* Sr3Ti2O7 (Ruddlesden-Popper), (001) film clamped to the lattice of LaNiO3, space group Ccce, the ideal Ruddlesden-Popper cell's axes a ≤ b: PBEsol (remark: the same calculation in PBEsol on the r2SCAN+rVV10 structure missed its lab check) optical dielectric constant along the a axis 5.60, bb component of the electronic dielectric tensor 5.60, ε_∞ along c 5.21